KP in P212121 by HSE06 → theoretical direct band gap 1.76 eV, D_calc 2.06 g/cm3, formation energy with respect to competing phases -21 meV/atom